monoclinic AgCm$_{2}$Cl$_{8}$ (space group C2/m) by r²SCAN+rVV10 shifted to the HSE06 gap -> refractive index for 589 nm light polarised parallel to the b-axis 2.31, refractive index at 589 nm nearly normal to the bc plane 1.93, refractive index n for 589 nm light polarised at 8° to the c axis 2.60
orthorhombic Ba$_{2}$O$_{5}$Sc$_{2}$ (space group Pnma) by r²SCAN shifted to the HSE06 gap -> refractive index n along [100] at λ = 589 nm 1.97, refractive index for 589 nm light polarised parallel to the b-axis 2.00, c-axis refractive index at 589 nm 1.97
monoclinic Lu$_{2}$O$_{4}$Zn (space group C2/m) by r²SCAN shifted to the HSE06 gap -> refractive index at 589 nm nearly normal to the bc plane 1.95, refractive index for 589 nm light polarised parallel to the b-axis 1.96, refractive index n for 589 nm light polarised at 8° to the c axis 1.99
rhombohedral Ho$_{3}$Li$_{4}$S$_{8}$Tm (space group R$\bar{3}$m) by r²SCAN shifted to the HSE06 gap -> n$_{o}$(589 nm) 2.48, c-axis refractive index at 589 nm 2.36
triclinic N$_{6}$Sr$_{5}$Ti$_{2}$ (space group P$\bar{1}$) by r²SCAN shifted to the HSE06 gap -> refractive index n for 589 nm light polarised at 54° to the c axis 2.50, refractive index at 589 nm for light polarized at 22° to b 2.55, refractive index n at 19° from [100] (λ = 589 nm) 2.58
monoclinic C$_{12}$H$_{16}$Br$_{2}$N$_{2}$Na$_{2}$O$_{7}$S$_{2}$ (space group C2) by r²SCAN+rVV10 shifted to the HSE06 gap -> refractive index for 589 nm light polarised parallel to the b-axis 1.71, refractive index n at 7° from [100] (λ = 589 nm) 1.76, index of refraction at 589 nm almost perpendicular to the ab-plane 1.79
ordered Rb0.5Li0.5HgF4 (space group No. 2) by r²SCAN shifted to the HSE06 gap -> refractive index n at 52° from [100] (λ = 589 nm) 1.50, refractive index n at 39° from [100] (λ = 589 nm) 2.01, refractive index n for 589 nm light polarised at 41° to the c axis 2.66
TlBiMn2O6 (space group R3) by r²SCAN+U shifted to the HSE06 gap -> n$_{o}$(589 nm) 1.57, c-axis refractive index at 589 nm 1.34
Y4O(NO3)(OH)9 (space group P21) by r²SCAN shifted to the HSE06 gap -> refractive index n at 30° from [100] (λ = 589 nm) 1.66, refractive index for 589 nm light polarised parallel to the b-axis 1.73, refractive index n for 589 nm light polarised at 41° to the c axis 1.73
trigonal KO$_{8}$PaV$_{2}$ (space group P$\bar{3}$m1) by r²SCAN shifted to the HSE06 gap -> n$_{o}$(589 nm) 1.92, c-axis refractive index at 589 nm 2.00
tetragonal F$_{6}$NaScV (space group P4$_{2}$nm) by r²SCAN+U shifted to the HSE06 gap -> n$_{o}$(589 nm) 1.50, c-axis refractive index at 589 nm 1.51
hexagonal EuMnOS (space group P6$_{3}$mc) by r²SCAN shifted to the HSE06 gap -> n$_{o}$(589 nm) 2.52, c-axis refractive index at 589 nm 2.90
orthorhombic H$_{6}$Rb$_{2}$Zr (space group Ama2) by r²SCAN shifted to the HSE06 gap -> refractive index n along [100] at λ = 589 nm 2.02, refractive index for 589 nm light polarised parallel to the b-axis 1.91, c-axis refractive index at 589 nm 1.92
monoclinic DyK$_{3}$O$_{6}$Tb$_{2}$ (space group C2/m) by r²SCAN shifted to the HSE06 gap -> n(589 nm, E ⊥ ab) 1.78, refractive index n along [100] at λ = 589 nm 1.86, refractive index for 589 nm light polarised parallel to the b-axis 1.86
orthorhombic BaCr$_{2}$Se$_{4}$ (space group Pmmn) by r²SCAN+rVV10 shifted to the HSE06 gap -> refractive index n along [100] at λ = 589 nm 3.52, refractive index for 589 nm light polarised parallel to the b-axis 3.27, c-axis refractive index at 589 nm 3.77
C6H6Cl2KNO3S (space group P21/c) by r²SCAN+rVV10 shifted to the HSE06 gap -> index of refraction at 589 nm almost perpendicular to the ab-plane 1.70, refractive index for 589 nm light polarised parallel to the b-axis 1.75, refractive index n at 9° from [100] (λ = 589 nm) 1.88
triclinic C$_{16}$H$_{11}$N$_{3}$ (space group P$\bar{1}$) by r²SCAN+rVV10 shifted to the HSE06 gap -> refractive index n for 589 nm light polarised at 26° to the c axis 1.64, refractive index n at 32° from [100] (λ = 589 nm) 1.99, refractive index at 589 nm for light polarized at 28° to b 2.14
orthorhombic BaCuLaSe$_{2}$Te (space group Pnma) by r²SCAN+rVV10 shifted to the HSE06 gap -> refractive index n along [100] at λ = 589 nm 3.28, refractive index for 589 nm light polarised parallel to the b-axis 3.18, c-axis refractive index at 589 nm 3.22
monoclinic Na$_{2}$PbPuS$_{4}$ (space group P2/m) by r²SCAN shifted to the HSE06 gap -> refractive index for 589 nm light polarised parallel to the b-axis 2.50, refractive index n at 30° from [100] (λ = 589 nm) 2.50, refractive index n for 589 nm light polarised at 10° to the c axis 3.16
rhombohedral N$_{8}$Na$_{3}$Pa$_{3}$U (space group R$\bar{3}$m) by r²SCAN shifted to the HSE06 gap+SOC -> n$_{o}$(589 nm) 2.68, c-axis refractive index at 589 nm 2.13
tetragonal BiCu$_{2}$F$_{8}$Rb (space group I422) by r²SCAN shifted to the HSE06 gap -> n$_{o}$(589 nm) 1.59, c-axis refractive index at 589 nm 1.62
triclinic Ni$_{5}$O$_{16}$P$_{4}$ (space group P$\bar{1}$) by r²SCAN+U shifted to the HSE06 gap -> refractive index n for 589 nm light polarised at 32° to the c axis 1.39, refractive index at 589 nm for light polarized at 44° to b 1.71, refractive index n at 43° from [100] (λ = 589 nm) 1.89
Cs2AgBi (space group Cmcm) by r²SCAN+rVV10 shifted to the HSE06 gap -> refractive index n along [100] at λ = 589 nm 3.11, refractive index for 589 nm light polarised parallel to the b-axis 4.61, c-axis refractive index at 589 nm 4.25
barytocalcite BaC$_{2}$CaO$_{6}$ by r²SCAN shifted to the HSE06 gap -> refractive index n for 589 nm light polarised at 41° to the c axis 1.56, refractive index for 589 nm light polarised parallel to the b-axis 1.71, refractive index n at 25° from [100] (λ = 589 nm) 1.72 [lab value: refractive index 1.68 (barytocalcite, single crystal, at 589 nm, middle principal value, natural, minor Sr)]
Ba7MnFe6F34 (space group C2/m) by r²SCAN+U shifted to the HSE06 gap -> refractive index n for 589 nm light polarised at 30° to the c axis 1.56, refractive index n at 42° from [100] (λ = 589 nm) 1.58, refractive index for 589 nm light polarised parallel to the b-axis 1.58
tetragonal MgMnSe$_{2}$ (space group P4/mmm) by r²SCAN shifted to the HSE06 gap -> n$_{o}$(589 nm) 2.82, c-axis refractive index at 589 nm 2.81
Zn2P2Se6 (space group R-3) by r²SCAN+rVV10 shifted to the HSE06 gap -> n$_{o}$(589 nm) 3.25, c-axis refractive index at 589 nm 2.62
Zn2GaPN4 (space group I-4) by r²SCAN shifted to the HSE06 gap -> n$_{o}$(589 nm) 2.22, c-axis refractive index at 589 nm 2.21
tetragonal ordered Hf$_{0.5}$Zr$_{0.5}$O$_{2}$ (space group I4$_{1}$/a) by r²SCAN shifted to the HSE06 gap -> n$_{o}$(589 nm) 2.20, c-axis refractive index at 589 nm 2.10
monoclinic Br$_{8}$Na$_{2}$NpPb (space group P2/m) by r²SCAN+rVV10 shifted to the HSE06 gap -> refractive index n at 29° from [100] (λ = 589 nm) 2.00, refractive index for 589 nm light polarised parallel to the b-axis 2.03, refractive index n for 589 nm light polarised at 31° to the c axis 2.06
orthorhombic CdFrS$_{3}$Y (space group Cmcm) by r²SCAN+rVV10 shifted to the HSE06 gap -> refractive index n along [100] at λ = 589 nm 2.30, refractive index for 589 nm light polarised parallel to the b-axis 2.21, c-axis refractive index at 589 nm 2.33
orthorhombic Ca$_{2}$F$_{7}$Ga (space group Pnma) by r²SCAN shifted to the HSE06 gap -> refractive index n along [100] at λ = 589 nm 1.44, refractive index for 589 nm light polarised parallel to the b-axis 1.44, c-axis refractive index at 589 nm 1.46